DFT results

crystal	symmetry	system	functional	remark	result
aluminum zirconium oxide (Al2ZrO5)	Cmcm, orthorhombic	biaxially strained by +1% in the (001) plane, cell otherwise fixed	DFT-PBEsol	without LO-TO splitting	highest-frequency Γ mode without LO–TO splitting 819 cm^-1
ZrNbN2	P-6	-	SCAN+rVV10	doubtful: it includes the strain energy of another functional's geometry	formation energy from the elements -1.59 eV per atom